Calculated properties

S substituting for Al at the metastable form of the coincidence interface of Al-terminated θ-CuAl2(001) with N-terminated WC-type TaN(0001), most stable site, one solute atom per 1.08 nm², matched at 3:15 surface cells, rotated by 15°, TaN strained by 0.1% and -3.7% by r2SCAN (remark: an idealized interface, with no sites tried inside the TaN; the clean interface may be only metastable; a lower structure may exist) → nearest Al neighbor distance of the S solute 2.32 Å, nearest Cu neighbor distance of the S solute 2.34 Å, nearest N neighbor distance of the S solute 3.13 Å, Voronoi volume of the S solute 15.7 Å³
S substituting for Al at the metastable form of the coincidence interface of Al3Sc(111) with N-terminated wurtzite AlN(000-1), most stable site, one solute atom per 1.16 nm², matched at 4:13 surface cells, rotated by 13.9°, AlN strained by 3.2% and 3.2% by r2SCAN (remark: an idealized interface, with no sites tried inside the AlN; the clean interface may be only metastable) → nearest Al neighbor distance of the S solute 2.40 Å, nearest Sc neighbor distance of the S solute 2.47 Å, nearest N neighbor distance of the S solute 3.04 Å, q<sub>Bader</sub> of the S solute -1.67 e, Voronoi volume of the S solute 17.8 Å³
S substituting for Al at the Σ5 (310)[001] symmetric tilt grain boundary in IrAl with the CsCl structure, most stable site, one solute atom per 0.85 nm² by r2SCAN → nearest Al neighbor distance of the S solute 2.19 Å, nearest Ir neighbor distance of the S solute 2.26 Å, q<sub>Bader</sub> of the S solute -1.05 e, Voronoi volume of the S solute 16.0 Å³
S-for-Sc substitution at the coincidence-site-lattice interface of Al<sub>3</sub>Sc(111) with O-terminated α-quartz SiO<sub>2</sub>(0001), most stable site, one solute atom per 0.87 nm², matched at 3:4 surface cells, rotated by 30°, SiO2 strained by 1.7% and 1.7% by r2SCAN (remark: an idealized interface, with no sites tried inside the SiO2; the partner has distorted; a lower structure may exist) → nearest Al neighbor distance of the S solute 2.33 Å, nearest Sc neighbor distance of the S solute 2.57 Å, nearest O neighbor distance of the S solute 2.96 Å, q<sub>Bader</sub> of the S solute -1.59 e, Voronoi volume of the S solute 18.5 Å³
S substituting for Sc at the coincidence interface of Al<sub>3</sub>Sc(111) with N-terminated TiN(111), most stable site, one solute atom per 0.87 nm², matched at 1:4 surface cells, rotated by 0°, TiN strained by -3.4% and -3.4% by r2SCAN (remark: an idealized interface, with no sites tried inside the TiN) → nearest Al neighbor distance of the S solute 2.37 Å, nearest N neighbor distance of the S solute 3.15 Å, q<sub>Bader</sub> of the S solute -1.75 e, Voronoi volume of the S solute 16.5 Å³